Computed values

r2SCAN+rVV10 and r2SCAN gives AgIn5Se8 (#111) a maximum longitudinal piezoelectric stress coefficient of 0.30 C/m2, a longitudinal piezoelectric d constant maximised over direction of 6.8 pC/N, a maximum shear piezoelectric charge constant of 12.8 pC/N, a magnitude of dh of 0.0 pC/N, a maximum longitudinal piezoelectric voltage coefficient g33* of 66.8 mV m/N and a maximum piezoelectric coupling k² for the thickness mode of 1.4 %.

r2SCAN predicts that Zr2FePdSb2 (#122) has a one-dimensional rms displacement of Zr atoms at 298 K of 0.066 Å, a one-dimensional rms displacement of Fe atoms at 298 K of 0.066 Å, a one-dimensional rms displacement of Pd atoms at 298 K of 0.067 Å and a one-dimensional rms displacement of Sb atoms at 298 K of 0.065 Å.

r2SCAN predicts that Nb2P4O15 (P21) (remark: signs depend on the cell's orientation) has an ionic part of the EO coefficient r22 of 0.39 pm/V, an ionic part of the EO coefficient r63 of -0.40 pm/V, an ionic part of the EO coefficient r43 of 0.03 pm/V, an ionic part of the EO coefficient r61 of 0.15 pm/V, an ionic part of the EO coefficient r32 of -0.02 pm/V and an ionic part of the EO coefficient r52 of -0.06 pm/V.

r2SCAN gives Y2Mo4O15 (#14) a largest ωLO among the polar modes of 999 cm⁻¹.

r2SCAN predicts that GdMoN3 (#15) has an ω_max of 997 cm⁻¹, a highest zone-center longitudinal optical phonon frequency of 994 cm⁻¹, an average phonon frequency of 379 cm⁻¹, a ΘD from the first moment of the phonon DOS of 728 K, a widest phononic band gap of 158 cm⁻¹ and a phonon zero-point energy EZP of 70.5 meV/atom.

r2SCAN gives PtGaO4 (#109) (absolute temperature 300 K) a κL along a in a single 100 nm grain of 12 W m-1 K-1, a lattice thermal conductivity κL of an individual 100 nm crystallite along the b axis of 12 W m-1 K-1 and a lattice thermal conductivity along the c axis within a single 100 nm grain of 14 W m-1 K-1.

r2SCAN predicts that CaGe2O5 (#2) has a strongest infrared line wavenumber of 736 cm⁻¹, an IIR of the strongest band of 792 km/mol, a total intensity of the IR-active modes of 5632 km/mol and a largest ωLO among the polar modes of 854 cm⁻¹.

r2SCAN predicts that Li8CeO6 (#148) has a formation energy from the elements of -2.31 eV/atom.

r2SCAN+rVV10 gives La3AlS6 (#36) a mean La on-site force constant of 126 N/m, a mean Al on-site force constant of 199 N/m and a mean S on-site force constant of 110 N/m.

r2SCAN gives BaAuF6 (P-1) a one-dimensional rms displacement of Ba atoms at 298 K of 0.102 Å, a one-dimensional rms displacement of Au atoms at 298 K of 0.089 Å and a one-dimensional rms displacement of F atoms at 298 K of 0.127 Å.

HSE06 with spin–orbit coupling gives hole-type charge carriers in ordered In0.5Ga0.5N (#26) a (PF/τ)_max (300 K, abs(S) ≥ 100 μV/K) of 6.3 ×10¹⁰ W/(m K² s).

r2SCAN predicts that MnPd3O8 (#166) (absolute temperature 300 K) has a 50% quantile of the κL-weighted phonon frequency distribution of 85 cm⁻¹ and a 90% quantile of the κL-weighted phonon frequency distribution of 219 cm⁻¹.

r2SCAN gives AuIrSe2 (R-3m) (remark: has imaginary modes) a wavenumber of the most imaginary phonon mode of -10 cm⁻¹ and an ω_max of 284 cm⁻¹.

r2SCAN gives Sr4AlTaO8 (#65) (absolute temperature 600 K) a lattice component of thermal conductivity (κl) of 3.2 W m-1 K-1, an isotopically pure lattice thermal conductivity of 3.2 W m-1 K-1, a κ_lat (grain size 100 nm) of 2.7 W m-1 K-1, a thermal diffusivity due to phonons of 1.1 mm²/s, a CV of 2.88 MJ/(m³ K) and a heat-capacity-weighted relative anharmonic linewidth (% of phonon frequency) of 5.3.

r2SCAN+rVV10 predicts that BaInP (#62) (absolute temperature 600 K) has a cubic anharmonicity of the forces at classical thermal amplitudes as a percentage of the harmonic term of 30, a four-phonon percentage of the total scattering rate of heat-carrying phonons of 10 and a percentage of lattice thermal conductivity from wave-like tunnelling of 7.

r2SCAN+rVV10 predicts that Ga2TeSe2 (#9) (absolute temperature 300 K) has a median mean free path Λ of thermal energy carriers of 63 nm, a median vg (heat carriers) of 1.7 km/s and a median phonon lifetime (heat-carrying modes) of 34 ps.